surface-hydroxylated (111)-oriented MgO with 13.1 OH/nm² in bridging positions, modified by adsorption of 6.6 HF/nm² (cell area 0.92 nm²) was studied in r2SCAN+rVV10 (remark: a rebuilt layer, which a real surface needn't reach; from a provisional projection), where its bond-averaged F-Mg ICOHP for added F atoms with Mg coordination number 3 equals -1.25 eV and its ⟨ICOBI⟩(F–Mg), added F, CN_Mg = 3 equals 0.10.